First-principles data

1. gaseous BF, name: boron monofluoride: binary-encounter-Bethe (BEB) theory on G0W0 levels//ωB97X-D3(BJ) (remark: this method missed its lab check) total electron ionization (EI) cross-section maximum 2.90 Å²
2. gaseous GaF3(SMe2), name: (dimethyl sulfide)trifluorogallium: binary-encounter-Bethe (BEB) theory on Hartree-Fock orbitals with an ωB97M-V threshold (remark: this method missed its lab check) total electron ionization (EI) cross-section maximum 13.1 Å²
3. gaseous Mg(NH2)(NEtMe), name: amido(ethylmethylamido)magnesium: binary-encounter-Bethe (BEB) theory on Hartree-Fock orbitals with an ωB97M-V threshold (remark: this method missed its lab check) total electron ionization (EI) cross-section maximum 16.1 Å²
4. gaseous GaF3(PMe3), name: trifluoro(trimethylphosphine)gallium: binary-encounter-Bethe (BEB) theory on Hartree-Fock orbitals with an ωB97M-V threshold (remark: this method missed its lab check) total electron ionization (EI) cross-section maximum 15.7 Å²
5. gaseous CoH2, name: cobalt dihydride: binary-encounter-Bethe (BEB) theory on G0W0 levels//ωB97X-D3(BJ) (remark: not checked against measurements) total electron ionization (EI) cross-section maximum 4.78 Å², peak position of the electron-impact ionization cross section 74 eV
6. gaseous Fe(OAc)3, name: tris(acetato)iron: binary-encounter-Bethe (BEB) theory on G0W0 levels//ωB97X-D3(BJ) (remark: not checked against measurements) total electron ionization (EI) cross-section maximum 26.3 Å², peak position of the electron-impact ionization cross section 91 eV
7. gaseous ScH(tBu)2, name: bis(tert-butyl)hydridoscandium: binary-encounter-Bethe (BEB) theory on Hartree-Fock orbitals with an ωB97M-V threshold (remark: not checked against measurements) total electron ionization (EI) cross-section maximum 26.0 Å², peak position of the electron-impact ionization cross section 72 eV
8. gaseous ZrMeF3, name: trifluoro(methyl)zirconium: binary-encounter-Bethe (BEB) theory on G0W0 levels//ωB97X-D3(BJ) (remark: not checked against measurements) total electron ionization (EI) cross-section maximum 10.5 Å², peak position of the electron-impact ionization cross section 96 eV
9. gaseous AsBr2, name: arsenic dibromide: binary-encounter-Bethe (BEB) theory on Hartree-Fock orbitals with an ωB97M-V threshold (remark: this method missed its lab check) total electron ionization (EI) cross-section maximum 11.7 Å²
10. gaseous BaBr, name: barium monobromide: binary-encounter-Bethe (BEB) theory on Hartree-Fock orbitals with an ωB97M-V threshold (remark: this method missed its lab check; too low, as an outer core shell is left out) total electron ionization (EI) cross-section maximum 11.3 Å²
11. gaseous Sr(allyl)2, name: bis(allyl)strontium: binary-encounter-Bethe (BEB) theory on Hartree-Fock orbitals with an ωB97M-V threshold (remark: this method missed its lab check) total electron ionization (EI) cross-section maximum 19.6 Å²
12. gaseous ReO2H, name: hydridodioxorhenium: binary-encounter-Bethe (BEB) theory on G0W0 levels//ωB97X-D3(BJ) (remark: not checked against measurements; a ground state's spin is unsure) total electron ionization (EI) cross-section maximum 8.30 Å², peak position of the electron-impact ionization cross section 86 eV
13. gaseous SiH2(NH2), name: amidodihydridosilicon: binary-encounter-Bethe (BEB) theory on G0W0 levels//ωB97X-D3(BJ) (remark: this method missed its lab check) total electron ionization (EI) cross-section maximum 7.28 Å²
14. gaseous Al(NEt2)2, name: bis(diethylamido)aluminium: binary-encounter-Bethe (BEB) theory on G0W0 levels//ωB97X-D3(BJ) (remark: this method missed its lab check) total electron ionization (EI) cross-section maximum 32.7 Å²
15. gaseous ZrMe2, name: dimethylzirconium: binary-encounter-Bethe (BEB) theory on G0W0 levels//ωB97X-D3(BJ) (remark: not checked against measurements; a ground state's spin is unsure) total electron ionization (EI) cross-section maximum 13.8 Å², peak position of the electron-impact ionization cross section 61 eV
16. gaseous ZrF4(OMe2), name: (dimethyl ether)tetrafluorozirconium: binary-encounter-Bethe (BEB) theory on G0W0 levels//ωB97X-D3(BJ) (remark: not checked against measurements) total electron ionization (EI) cross-section maximum 15.8 Å², peak position of the electron-impact ionization cross section 100 eV
17. gaseous Si(OH)(OEt)2, name: diethoxo(hydroxo)silicon: binary-encounter-Bethe (BEB) theory on Hartree-Fock orbitals with an ωB97M-V threshold (remark: this method missed its lab check) total electron ionization (EI) cross-section maximum 17.6 Å²
18. gaseous SnCl3(NEt2), name: trichloro(diethylamido)tin: binary-encounter-Bethe (BEB) theory on G0W0 levels//ωB97X-D3(BJ) (remark: this method missed its lab check) total electron ionization (EI) cross-section maximum 27.4 Å²
19. gaseous InMe(NiPr2), name: (diisopropylamido)(methyl)indium: binary-encounter-Bethe (BEB) theory on G0W0 levels//ωB97X-D3(BJ) (remark: this method missed its lab check) total electron ionization (EI) cross-section maximum 28.9 Å²
20. gaseous InMe2(NiPr2), name: (diisopropylamido)dimethylindium: binary-encounter-Bethe (BEB) theory on G0W0 levels//ωB97X-D3(BJ) (remark: this method missed its lab check) total electron ionization (EI) cross-section maximum 32.0 Å²
21. gaseous SnCl3(NC4H8), name: trichloro(pyrrolidino)tin: binary-encounter-Bethe (BEB) theory on G0W0 levels//ωB97X-D3(BJ) (remark: this method missed its lab check) total electron ionization (EI) cross-section maximum 26.4 Å²
22. gaseous MgH(NiPr2), name: (diisopropylamido)hydridomagnesium: binary-encounter-Bethe (BEB) theory on Hartree-Fock orbitals with an ωB97M-V threshold (remark: this method missed its lab check) total electron ionization (EI) cross-section maximum 21.4 Å²
23. gaseous TeMe(NEt2), name: (diethylamido)(methyl)tellurium: binary-encounter-Bethe (BEB) theory on G0W0 levels//ωB97X-D3(BJ) (remark: this method missed its lab check) total electron ionization (EI) cross-section maximum 23.6 Å²
24. gaseous GeH3Ph, name: phenylgermane: binary-encounter-Bethe (BEB) theory on G0W0 levels//ωB97X-D3(BJ) (remark: this method missed its lab check) total electron ionization (EI) cross-section maximum 18.7 Å²